Calculated properties

1. hydroxylated α-Al2O3(0001), with 15.3 bridging OH per nm², band of the rock of CH3 bonded to Si (mixed with the bend of OH bonded to two Al; the highest in wavenumber of 3 such; 3 modes per cell) at the reacting site after the step O-H* + SiMe3Cl → O-SiMe3* + HCl, 1.4 nm² cell: r2SCAN+rVV10 (remark: such values missed their lab check in r2SCAN+rVV10; the product may have lower forms) harmonic vibrational frequency (intensity-weighted average) 834 cm^-1, harmonic wavenumber after deuteration (H → D) 697 cm^-1
2. amorphous indium gallium zinc oxide with an atomic ratio of In:Ga:Zn = 2:1:1, In atom (bonded to 5 O; 3.79 Å from the defect) at an O vacancy holding two H (charge +2; as one H on metal and a hydroxyl; the missing O was bonded to 1 In, 1 Ga and 1 Zn; nearest metals Ga at 1.8 Å, Zn at 2.1 Å, In at 2.1 Å, Ga at 3.0 Å and Zn at 3.6 Å): HSE06 on r2SCAN geometries (remark: such values missed their lab check, which had only other elements; a learned potential made the glass; includes a lasting rearrangement of the glass) ¹¹⁵In quadrupolar coupling constant C_Q 179 MHz